DFT results

Formula, Space group, Case, Method, Remark, Surface energy [J/m²]
hexagonal ScCoGe(10-10), "P-62m, #189", 22.0 Å slab, MACE-MPA-0 (machine-learned potential), -, 1.82
Ta2Mo5, R-3m, "(10-11) surface, 11.4 Å film", hybrid DFT (HSE06), doubtful: it includes the strain energy of another functional's geometry, 3.58
Sc3CuAl2, P4/mmm, "(101) surface, 9.2 Å film", HISS, doubtful: it includes the strain energy of another functional's geometry, 1.65
GaAl3AsSb3, P3m1, "(11-20) surface, 10.7 Å film", DFT-LDA, doubtful: it includes the strain energy of another functional's geometry, 0.59
YZn4Ga2, Cmmm, "(110) surface, 7.7 Å film", DFT (r2SCAN), -, 1.18
K2AgVS4, Fddd, "(010) surface, 16.1 Å film", r2SCAN+SOC, doubtful: it includes the strain energy of another functional's geometry, 0.26
tetragonal WRh(101), "P4/mmm, #123", 4.5 Å slab, PET-OMAD-S (machine-learned potential), -, 2.43
tetragonal Hf4VGa3(101), "I4/mcm, #140", 11.6 Å slab, HSEsol, doubtful: it includes the strain energy of another functional's geometry, 2.16
tetragonal Rh2PdSn(100), "I4/mmm, #139", 8.1 Å slab, DFT (PBEsol), -, 1.83
rhombohedral Hf2S3(11-20), "R-3, #148", 9.1 Å slab, HISS, doubtful: it includes the strain energy of another functional's geometry, 0.85
monoclinic RbAuBr4 (rubidium tetrabromoaurate), "P21/c, #14", "(001) face, 4.4 Å slab", mBEEF, doubtful: it includes the strain energy of another functional's geometry, 0.10
tetragonal Fe5Pt3PdNi(110), "P4mm, #99", 5.6 Å slab, hybrid DFT (HSE06), doubtful: it includes the strain energy of another functional's geometry, 1.92
Be2Ru, P63/mmc, "(10-10) surface, 11.2 Å film", MS-PBEl, doubtful: it includes the strain energy of another functional's geometry, 3.10
trigonal La3ZnIn2(10-10), "P-3m1, #164", 9.4 Å slab, MACE-MPA-0 (machine-learned potential), -, 0.77
hexagonal Hf3N(11-20), "P6322, #182", 11.0 Å slab, optPBE-vdW, doubtful: it includes the strain energy of another functional's geometry, 2.62
IrRhCoCu, P3m1, "(11-20) surface, 6.6 Å film", hybrid DFT (HSE06), doubtful: it includes the strain energy of another functional's geometry, 2.07